According to DD-PBE0 on HSE06 geometries, Sn on Hf's site next to interstitial N in monoclinic HfO2 in P21/c (charge +2, spin 1/2, about C1 symmetry, nucleus: O with 4 Hf at 2.08 to 2.25 Å, 2.41 Å from the atom with the most spin) has a ¹⁷O isotropic hyperfine coupling constant of -11.8 MHz, a ¹⁷O anisotropic hfi parameter (A∥ − a)/2 of -3.41 MHz, a ¹⁷O quadrupolar coupling constant C_Q of -1.16 MHz and a net unpaired spin inside the atomic Voronoi polyhedron of 0.018 electrons. At the HSE06 hybrid DFT level, a nearest-neighbor Sr_Zr–V_O pair in monoclinic ZrO2 in P2_1/c (charge -1, spin 1/2, on the O site with 3 Zr at a mean 2.09 Å, about C1 symmetry, nucleus: O with 4 Zr at 2.10 to 2.28 Å, 5.54 Å from the atom with the most spin) shows a ¹⁷O isotropic hyperfine coupling constant of -7.93 MHz, a ¹⁷O anisotropic hfi parameter (A∥ − a)/2 of -1.48 MHz, a ¹⁷O quadrupolar coupling constant C_Q of -0.76 MHz, a η_EFG of 0.79, a net unpaired spin inside the atomic Voronoi polyhedron of 0.010 electrons and a s-projected spin magnetization within the atom's PAW sphere of 0.001 electrons. According to HSE06 hybrid DFT, a nearest-neighbor Si_Al–Si_Al pair in α-Al2O3 (charge +1, spin 1/2, about C1 symmetry, nucleus: O with 1 Si at 1.70 Å and 2 Al at 1.85 to 1.96 Å, 2.45 Å from the atom with the most spin) (remark: this charge is never the stable one) has a ¹⁷O isotropic hyperfine coupling constant of -112 MHz, a ¹⁷O anisotropic hfi parameter (A∥ − a)/2 of -9.92 MHz, a net unpaired spin inside the atomic Voronoi polyhedron of 0.085 electrons, a s-projected spin magnetization within the atom's PAW sphere of 0.012 electrons and a l = 1 component of the spin population in the atom's PAW sphere of 0.044 electrons.